Calculated properties

Q: What does SCAN+rVV10 give for SrCF (No. 12) (remark: doubtful: it includes the strain energy of another functional's geometry)?
A: The enthalpy of formation is -2.22 eV/atom.

Task: estimate the BEEF-vdW result for Al8Cu2Ni3Rh3 (No. 123).
Answer: enthalpy of formation -0.69 eV/atom